* In8 S3 Se5 [Cm, #8]: HSE06+D3 energy of mixing from InS and InSe in the R-3m structure 2.989 meV/atom